Formula & Symmetry & Theory & Result \\
\hline
CaNiAg & Imma & DFT-r2SCAN & wavelength (dip in reflectance) 650 nm; reflectance (dip in reflectance) 57 % \\
Ba3CaSi2 & Ibam & DFT-r2SCAN & distance to the next valence band 0.01 eV \\